DFT results

Q: What does N12 give for PbSn2Se3 in P-3m1?
A: The atomic volume is 27.5 A^3/atom.

Task: estimate the DFT (r2SCAN) result for Au2Ag in Immm.
Answer: atomic volume 17.5 A^3/atom

Task: estimate the SCAN+rVV10 result for LaBiO2Se in I4mm.
Answer: atomic volume 19.3 A^3/atom

Task: estimate the DFT-PBEsol result for tin monoarsenide (SnAs) in P6_3/mmc.
Answer: atomic volume 23.8 A^3/atom

Task: estimate the r²SCAN+D3(BJ)-ATM+SOC result for ZrIrCu in Cmcm (under 15 GPa pressure).
Answer: atomic volume 15.2 A^3/atom

Task: estimate the r²SCAN+rVV10 result for CrCuTe4 in P2/m.
Answer: atomic volume 26.1 A^3/atom

Q: What does HISS give for NbCo2Si2 in I4/mmm?
A: The atomic volume is 12.2 A^3/atom.

Task: estimate the optB88-vdW result for ZrAgAl2 in P4/mmm.
Answer: atomic volume 18.1 A^3/atom